First-principles data

interstitial N in a heterostructure of monoclinic HfO2(001) between TiN(111) electrodes, 1.4 Å from the outermost atomic plane of the electrode at interface 1, 6.3×10¹³ cm⁻² by r²SCAN (remark: one site in one model; not checked against measurements) => formation energy with E_F at the electrode Fermi level, relative to N2 molecules -3.24 eV
O vacancy in an W(110)/monoclinic HfO2(010)/W(110) stack, mixed Hf/W site (1 Hf, 2 W), 1.7 Å from the electrode's outermost plane at interface 1, 9.4×10¹³ cm⁻² by HSE06 (remark: one site in one model; not checked against measurements) => formation energy with E_F at the electrode Fermi level, relative to O2 molecules 4.28 eV, O scavenging energy, site to electrode interstitial (negative if favorable) 4.94 eV, interface segregation energy of O from this site, nearer interface (negative if favourable) -0.51 eV
interstitially incorporated nitrogen in a W(001)/Hf0.5Zr0.5O2 (orthorhombic)/W(001) trilayer, 1.5 Å from the outermost atomic plane of the electrode at interface 1, 7.5×10¹³ cm⁻² by GGA-PBEsol (remark: one site in one model; not checked against measurements) => formation energy with E_F at the electrode Fermi level, relative to N2 molecules -2.57 eV